Th3Sn2 in P4/mbm, (201) surface
functional: GGA-PBE
work function Φ: 3.58 eV

YbPt2Pb(001) surface in Pmma
functional: r2SCAN+rVV10
work function Φ: 3.79 eV

NbSn3(100) surface in Cmce
functional: r2SCAN+rVV10
work function Φ: 4.24 eV

B2 PdBe(211) surface in Pm-3m
functional: r²SCAN
work function Φ: 4.63 eV

BaAu2(10-11) surface in P6/mmm
functional: r2SCAN+rVV10
work function Φ: 2.84 eV

CaNiPtSi2(100) surface in I4mm, nonmagnetic calculation
functional: r²SCAN
work function Φ: 4.13 eV

PrNiGe(001) surface in P4/nmm, nonmagnetic calculation
functional: r²SCAN
work function Φ: 2.18 eV

Sr2PdAu(331) surface in Fm-3m
functional: r²SCAN
work function Φ: 2.54 eV

CaRhSi(001) surface in P4/nmm
functional: r²SCAN
work function Φ: 2.44 eV

NaCl-type zirconium monosulfide(100) surface
functional: GGA-PBE
work function Φ: 3.27 eV

ReAl12(100) surface in Im-3
functional: r²SCAN
work function Φ: 4.02 eV

γ-zirconium monohydride(101) surface in P42/mmc
functional: r2SCAN+rVV10
work function Φ: 4.00 eV